Compound & Case & Theory & Remark & Result \\
\hline
CCHCHCHC(C)CHC* on Ru(10$\bar{1}$1) & - & RPBE//rev-vdW-DF2 & the same calculation in rev-vdW-DF2 missed its lab check & formation energy w.r.t. CH$_4$(g) + H$_2$(g) 9.57 eV \\
NH$_2$NH adsorbed on Mo(110) with an Br precoverage of 5.3 nm⁻² & 1.12 nm² cell & RPBE//rev-vdW-DF2 & the same calculation in rev-vdW-DF2 missed its lab check on clean surfaces; the layer rearranges into a higher form than its reference, and a lower one may exist & formation energy w.r.t. NH$_3$(g) + H$_2$(g) 1.23 eV; E$_{ads}$ − E$_{ads}$(clean surface), positive if weaker 0.67 eV \\
interstitial O$_2$ in low-density a-InGaZnO$_4$ (4.75 g/cm³) & at a site beside a void where it rests at charge 0 as a triplet O2 molecule, with O bonded to no metal, and O bonded to Zn at 2.45 Å, Fermi level at the conduction band minimum, against O2 gas & hybrid DFT (HSE06) & a learned potential made the glass; not checked against measurements, and a related check on crystals missed; without dispersion; one site in one model & E$_f$ (q = 0) -0.03 eV \\
Rh(CH2CHCCH2)Cp adsorbed on Rh(111) & - & r2SCAN+rVV10//rev-vdW-DF2 & the same calculation in rev-vdW-DF2 missed its lab check; the slab's lower magnetic state isn't used & formation energy w.r.t. Rh(s) + CH$_4$(g) + H$_2$(g) 8.83 eV \\